Calculated properties

Compound & Case & Theory & Remark & Result \\
\hline
SiO$_{2}$(101) (α-cristobalite, single SiOH: 4.9 nm⁻²) & C atom (in C6H17HfN2O; bonded to 3 H and C; one of 2 alike) of the adsorbed product of the step O-Hf(NEtMe)3* + H2O → O-Hf(NEtMe)2(OH)* + HNEtMe (earlier: Hf(NEtMe)4 binds at O-H and loses NEtMe as HNEtMe), at a coverage of 0.61/nm² & HSE06 ΔSCF on r2SCAN+rVV10 geometries & not checked against measurements; the product may have lower forms & C 1s BE shift referenced to C attached to 3 H and one C in TEMAHf vapor -0.42 eV \\
monoclinic HfO$_{2}$(001) hydroxylated to 7.6 bridged OH groups/nm² & C atom (in C6H17HfN2O; bonded to 2 H, N and C; one of 2 alike) of the adsorbed product of the step O-Hf(NEtMe)3* + H2O → O-Hf(NEtMe)2(OH)* + HNEtMe (earlier: Hf(NEtMe)4 binds at O-H and loses NEtMe as HNEtMe), at a coverage of 0.95/nm² & HSE06 ΔSCF on r2SCAN+rVV10 geometries & not checked against measurements; the product may have lower forms & shift in C 1s core binding energy relative to carbon attached to 2 H, N and another C in Hf(NMeEt)4 gas -0.49 eV \\
uncovered (0001) face of ruthenium & C atom (in C2H6NSi; bonded to 3 H and N; one of 2 alike) of reacted SiH3(NMe2) (split into C2H6NSi (on Ru) and 3 × H (on Ru)), at a coverage of 0.99/nm² & PBEsol ΔSCF on r2SCAN+rVV10 geometries & not checked against measurements; other products may be lower; the hole is probably overscreened in this small cell; a charge-transfer final state, so the main line may lie higher & core-level C 1s binding-energy shift (relative to C bonded to 3 H and N in gaseous SiH3(NMe2), after adding the adsorbate-free surface's work function) -0.65 eV \\
uncovered (110) face of molybdenum & C atom (bonded to H, 2 C and Ru, and to Mo of the surface; C-C 1.52 to 1.53 Å, C-Ru 2.12 Å, C-surface Mo 2.29 Å; one of 2 alike) of intact adsorbed (benzene)(1,3-cyclohexadiene)ruthenium, at a coverage of 0.89/nm² & RPBE ΔSCF on r2SCAN+rVV10 geometries & not checked against measurements; partly dissociated, with a bond stretched by over 18% & core-level C 1s binding-energy shift (relative to C bonded to H, 2 C and Ru in gaseous Ru(C6H6)(chd), 1.43, 1.52 and 2.16 Å from its heavy neighbours, after adding the adsorbate-free surface's work function) -0.39 eV \\
hydroxylated α-Al2O3(0001), with 15.3 bridging OH per nm² & C atom (bonded to 3 H and C; one of 3 alike) of intact adsorbed InEt3, coverage 0.73 per nm² & HSE06 ΔSCF on r2SCAN+rVV10 geometries & not checked against measurements & core-level C 1s binding-energy shift (relative to C bonded to 3 H and C in gaseous InEt3) -1.36 eV \\
Si(100)-(2×1) with two Cl atoms per dimer, one at each end & C atom (in C3H6O; bonded to 3 H and C; one of 2 alike) of reacted acetone (inserted into a surface Si-Si bond), at a coverage of 0.85/nm² & PBEsol ΔSCF on r2SCAN+rVV10 geometries & not checked against measurements; other products may be lower & core-level C 1s binding-energy shift (relative to C bonded to 3 H and C in gaseous acetone) -1.43 eV \\